Computed values

(0001)-oriented wurtzite Al0.67Sc0.33N between shorted (111)-oriented aluminum electrodes, 8 cation planes thick, ordered alloy with zigzag chains of the rarer cation, fcc Al strained to fit the film, abrupt single-domain model, with 1/3 H added for each outermost cation at its top interface, at the top electrode
functional: TASK on r2SCAN+rVV10 geometries
remark: the same calculation in r2SCAN+rVV10 missed its lab check; an electrode reconstructed; includes any change in the interface's bonding
n-type Schottky barrier for P away from the electrode relative to P toward it: 0.05 eV

the gas-phase reaction AlMeCl2(NMe3) → AlMeCl2 + NMe3
functional: PBE0-D3(BJ)
remark: this method missed its lab check
reaction enthalpy for bond cleavage at 298 K: 154.1 kJ/mol
entropy of reaction at 298 K and 1 bar: 173 J/(mol K)

alpha-quartz silicon(IV) oxide, C(Si)-V(O) pair, charge -2, C1 symmetry, local vibrational mode: the only one, mostly of atoms other than the defect's C, in a phonon gap
functional: r²SCAN
remark: its lab check passed, but had no case like this; the structure may be metastable in r2SCAN
¹²C→¹³C isotope shift of the harmonic frequency for the defect's C atom: -4.2 cm^-1

gaseous Nb2Cl6O2 in the saturated vapor over solid NbOCl3, polymeric chains, space group P-421m, 4 formula units in the primitive cell
functional: PBE0-D4//rev-vdW-DF2
remark: the same calculation in rev-vdW-DF2 missed its lab check on differences between like compounds; melting and decomposition are ignored; the crystal's vibrations may need more k-points
mol. frac. at temp. where VP is 1 Torr: 1.7e-05

gas-phase fragmentation of precursor ion Fe(C2H4)(CO)4⁺ to product ion Fe(CO)4⁺ and neutral C2H4
functional: ωB97M-V//ωB97X-D3(BJ)
remark: not checked against measurements; far from the other functionals; the double hybrid and the other functionals disagree; a ground state's spin is unsure
0 K dissociation energy: 0.94 eV

rutile germanium(IV) oxide, N(i)
functional: HSE06
remark: a lower state may be missing; this method missed its lab check
highest stable charge q: 1 e
lowest stable defect charge state: -1 e

bare Cu(111) surface, reaction HCOOH → CHO2* + H* (by C-H scission), supercell area 0.88 nm², p_gas = 10 Pa
functional: transition-state theory on rev-vdW-DF2//r2SCAN+rVV10
remark: this method missed its lab check on sticking probabilities; with estimated vibrations
decadic logarithm of the rate coefficient in s⁻¹ for reaction out of the adsorbed state at 250 °C: 3.0

half-cell reaction [SnCl(OH)4(H2O)]⁻ + 2 H⁺ + 2 e⁻ ⇌ [SnCl(OH)2]⁻ + 3 H2O (aqueous)
functional: DLPNO-CCSD(T)/CBS//B3LYP-D4 plus ωB97M-V/SMD solvation with no outer waters
remark: the same calculation in ωB97M-V/SMD missed its lab check; the method's mean absolute error on like measurements is 0.29 V
E° vs SHE: 0.30 V

amorphous multicomponent oxide with In, Ga and Zn cations in a mole ratio of 1:3:6, In atom (neighbours O at 2.09, 2.10, 2.11, 2.24, 2.30 and 2.31 Å; nearest metal Zn at 2.98 Å; 4.73 Å from the defect) at an O vacancy (charge +1; the missing O was bonded to 4 Zn; nearest metals Zn at 1.8 Å, Zn at 2.1 Å, Zn at 2.7 Å, Zn at 2.8 Å and Ga at 3.5 Å)
functional: HSE06 on r2SCAN geometries
remark: not checked against measurements; a learned potential made the glass; this method's Ga and In couplings were 30 to 70% too small in two measured radicals; the isotropic part lacks core polarization; this form is never the stable one in HSE06
isotropic ¹¹⁵In HFCC: 41.3 MHz
principal ¹¹⁵In hyperfine coupling constant of least magnitude: 40.7 MHz
second-strongest principal hyperfine coupling to the indium-115 nucleus: 40.8 MHz
largest-magnitude eigenvalue of the In-115 hyperfine matrix: 42.6 MHz

oxygen-vacancy–hydrogen complex near the interface of an amorphous Al2O3 film on amorphous InGaZnO4, at a depth of 1.2 Å in amorphous Al2O3 from interface 1
functional: HISS
remark: one site in one model; one charge is only metastable; the glass itself may hold the carrier; the passivant doesn't stay bonded at the defect; includes a wider rearrangement of the stack; the same calculation in HSE06 missed its lab check
+3/+1 trap level above the valence band edge of amorphous InGaZnO4: 3.73 eV

cubic zinc-blende GaN with 12.5% of the cations substituted by Ca and 12.5% by Zr, 0 GPa, Ga36Ca6Zr6N48 quasirandom supercell, single configuration
functional: HSE06 on r2SCAN+rVV10 geometries
remark: not checked against measurements; sensitive to the k-mesh or electronic state
energy relative to the wurtzite-type (B4) structure: 44.6 meV per formula unit

octafluorocyclobutane adsorbed on AlN(0001), with NH2 on three in four of the top Al atoms and NH3 on the rest, intact molecule, surface coverage 1.00 nm^-2
functional: r2SCAN+rVV10
remark: the slab has an unscreened polarization field
Bader charge on the adsorbate (net, positive for electron loss): -0.03 e
adsorption-induced vacuum level shift: 0.25 eV

hexagonal lanthanum sesquioxide, C(i)
functional: r²SCAN
Bader charge on C for defect charge state q = +4: 2.28 e
Bader charge on C for defect charge state q = 0: -0.06 e
Bader charge on C for defect charge state q = -1: -0.53 e
Bader charge on C for defect charge state q = -2: -0.85 e

the gas-phase dissociation BH2(NMe3)⁺ → BH2⁺ + NMe3
functional: ωB97M-V//ωB97X-D3(BJ)
remark: not checked against measurements
0 K dissociation energy: 4.77 eV

a single B adatom on Ru(0001)
functional: r2SCAN+rVV10
distance to the closest Ru atom at the energetically most favorable site: 2.00 Å
had at the global-minimum site (zero at the clean surface's outermost atom): 1.18 Å
Bader charge at the preferred adsorption site: 0.04 e
adatom spin moment magnitude (Hirshfeld) at the preferred adsorption site: 0.00 Bohr magnetons

HfCd in P4/nmm, tetragonal, r2SCAN-relaxed structure
functional: r2SCAN + Boltzmann transport with a constant mean free path
remark: this method missed its lab check; a component's sign depends on the scattering that is assumed
ordinary low-field Hall coefficient RH for B ∥ a at 295 K (negative for electrons): 5.69 ×10⁻¹⁰ m³/C
low-field ordinary RH (295 K, H ∥ c): -1.45 ×10⁻¹⁰ m³/C
295 K ordinary Hall coeff. (low field, avg. over directions, − for electrons, + for holes): 3.31 ×10⁻¹⁰ m³/C